Calculated properties

## CsNpBr₆ (space group R3̄m, rhombohedral)
r2SCAN+U results
magnetization M: 0.00 μB per atom

## Cu₃(PO₄)₂·H₂O (space group C2/c, monoclinic)
r2SCAN results
magnetization M: 0.00 μB per atom